Computed values

According to HSE06-D3(BJ) on r²SCAN+rVV10 geometries, a 5-layer stack of BN in Ab Bc Ca Bc Ca stacking (sites lettered from the bottom, anions in capitals) (remark: not checked against measurements) has a dipole potential step (upper vacuum relative to lower vacuum) of 227.5 mV and a vertical 2D polarization (up is positive) of 2.014 pC/m. According to HSE06-D3(BJ) on r²SCAN+rVV10 geometries, a 3-layer WS2 nanosheet with AbA BaB AbA interlayer registry (sites labeled bottom to top, uppercase for anions and lowercase for cations) (remark: not checked against measurements) has a dipole potential step (upper vacuum relative to lower vacuum) of 0.0 mV and a vertical 2D polarization (up is positive) of 0.000 pC/m. According to HSE06-D3(BJ) on r²SCAN+rVV10 geometries, a 4-layer stack of InSe in AbbA BccB AbbA BaaB stacking (sites labeled bottom to top, uppercase for anions and lowercase for cations) (remark: not checked against measurements) has a dipole potential step (upper vacuum relative to lower vacuum) of -0.9 mV and a vertical 2D polarization (up is positive) of -0.008 pC/m. According to optB86b-vdW, a parallel bilayer of PtSe2 on GaSe in AbbA AbC stacking (atomic planes listed from the bottom, A/B/C for anions, layers strained to share one in-plane unit cell) (remark: not checked against measurements) has a dipole potential step (upper vacuum relative to lower vacuum) of -86.8 mV. At the rev-vdW-DF2 level, a WSSe/MoSe2 heterobilayer with AbA CaC stacking (WSSe on top, Se-W-S from bottom to top) (atomic planes listed from the bottom, A/B/C for anions, layers strained to share one in-plane unit cell) (remark: not checked against measurements) shows a dipole potential step (upper vacuum relative to lower vacuum) of -629.5 mV, a wavenumber of the rigid-layer shear mode of 16.7 1/cm and a rigid-layer LBM frequency of 28.2 1/cm. At the HSE06-D3(BJ) on r²SCAN+rVV10 geometries level, a 3-layer stack of WSi2N4 in AbBcBbA BcCaCcB CaAbAaC stacking (sites lettered from the bottom, anions in capitals) (remark: not checked against measurements) shows a dipole potential step (upper vacuum relative to lower vacuum) of 259.0 mV and a vertical 2D polarization (up is positive) of 2.293 pC/m. According to HSE06-D3(BJ) on r²SCAN+rVV10 geometries, antiparallel bilayer SnSe2 with AbC AcB stacking (1 GPa out-of-plane compression, bottom-to-top site notation, anions capitalized) (remark: not checked against measurements) has a dipole potential step (upper vacuum relative to lower vacuum) of 23.2 mV. At the HSE06-D3(BJ) on r²SCAN+rVV10 geometries level, a 7-layer-thick MoS2 film stacked AbA-BcB-CaC-AbA-BcB-CaC-AbA (sites labeled bottom to top, uppercase for anions and lowercase for cations) (remark: not checked against measurements) shows a dipole potential step (upper vacuum relative to lower vacuum) of -308.7 mV and a vertical 2D polarization (up is positive) of -2.733 pC/m. At the rev-vdW-DF2 level, monolayer H-WSTe (Te-W-S from bottom to top) on monolayer MoSe2 with AbA BaB stacking (atomic planes listed from the bottom, A/B/C for anions, layers strained to share one in-plane unit cell) (remark: not checked against measurements) shows a dipole potential step (upper vacuum relative to lower vacuum) of -1231.7 mV, a wavenumber of the rigid-layer shear mode of 18.9 1/cm and a rigid-layer LBM frequency of 29.1 1/cm. At the HSE06-D3(BJ) on r²SCAN+rVV10 geometries level, a parallel bilayer of WS2 on MoS2 in AbA AbA stacking (sites lettered from the bottom, anions in capitals, strained to a common lattice) (remark: not checked against measurements) shows a dipole potential step (upper vacuum relative to lower vacuum) of 8.3 mV. At the optB86b-vdW level, a vdW heterobilayer (top layer SnSe2, bottom layer GaSe, parallel orientation, AbbA CaB stacking) (atomic planes listed from the bottom, A/B/C for anions, layers strained to share one in-plane unit cell) (remark: not checked against measurements) shows a dipole potential step (upper vacuum relative to lower vacuum) of -22.1 mV, a wavenumber of the rigid-layer shear mode of 13.6 1/cm and a rigid-layer LBM frequency of 24.7 1/cm. According to optB86b-vdW, a parallel bilayer of SnS2 on ZrS2 midway between AbC AbC and AbC BcA stacking (atomic planes listed from the bottom, A/B/C for anions, layers strained to share one in-plane unit cell) (remark: not checked against measurements) has a dipole potential step (upper vacuum relative to lower vacuum) of -7.8 mV.